First-principles data

Calculations on rhombohedral intermetallic Y$_4$RuCu$_2$Zn(11-20) (R-3m) (12.2 Å thick film) with r²SCAN+D3(BJ) yield a work function φ of 3.28 eV.
With PBEsol+SOC, we obtain for an arsenic-for-tellurium substitution (As$_{\mathrm{Te}}$) (site 4 of 6) in triclinic Sc$_2$BiSbTe$_6$ (P1) (on 1 of 18 sublattice sites) (remark: doubtful: the moment doesn't fit the electron count, so bands are partly filled on this k-mesh) a total magnetic moment per cell of 0.631 Bohr magnetons, a largest local spin magnetic moment μ$_{spin}$ of 0.131 Bohr magnetons and a maximum absolute local orbital moment of 0.003 Bohr magnetons.
Calculations on cubic Ca$_6$VS$_8$ (calcium vanadium sulfide) (Fm-3m) with GGA-PBEsol yield a D$_{calc}$ of 2.667 g/cm^3, a nearest-neighbor distance averaged over all atoms of 2.616 Å, a lattice parameter a of 11.09 Å and an average distance between each S atom and its closest neighbour of 2.520 Å.
Calculations on the (010) surface of Y6Rh5Cu (Cmmm) (7.2 Å film) with N12 yield a work function φ of 3.24 eV.
With PBEsol+D3, we obtain for InGa5TeSe5 (Cm) a m$_h$* (harmonic average over directions) of 0.242 m_0.
With PBEsol+SOC, we obtain for orthorhombic Pu$_2$RuOsB$_8$ (plutonium ruthenium osmium boride) (Amm2) (remark: not the ground state) a calculated E$_g$ of 0.00 eV.
Calculations on Heusler MgNi$_2$In(110) (4.3 Å thick film) with GGA-PBEsol yield a work function φ of 3.85 eV.
Calculations on a hafnium-for-tantalum substitution (Hf$_{\mathrm{Ta}}$) (next to 5 Ru and 3 Ta) in trigonal intermetallic Ta$_2$Ru (P-3m1) (on 1 of 24 sublattice sites) with HSE06 yield a substitution energy E$_{sub}$ of -0.09 eV.
With GGA-PBEsol, we obtain for a copper-for-cobalt substitution (Cu$_{\mathrm{Co}}$) (next to 4 Co, 4 Mn and 4 Ni) in tetragonal intermetallic Mn$_2$Co$_3$Ni$_3$ (P4mm) (Cu doping level: 16.7%) a N(E) within ~0.4 eV of E$_F$ of 1.266 states/eV per atom, a spin polarization near E$_F$ of 31.03 %, a total magnetic moment per cell of 14.13 Bohr magnetons and a largest local spin magnetic moment μ$_{spin}$ of 2.656 Bohr magnetons.
With HSE06, we obtain for Cl substituting for Se (site 1 of 3) in Bi3AsSe3 (P21/m) (1 in 12) (remark: doubtful: it includes the strain energy of another functional's geometry) a substitution energy E$_{sub}$ of -0.52 eV.
Calculations on monoclinic intermetallic YPd$_3$Au$_4$ (C2/m) with GGA-PBEsol yield a N(E) within ~0.4 eV of E$_F$ of 0.496 states/eV per atom.
Calculations on the (001) surface plane of monoclinic RbNaMgO$_2$ (rubidium sodium magnesium oxide) (C2/c) (9.3 Å thick film) with HSE06 yield a calculated E$_g$ of 2.88 eV.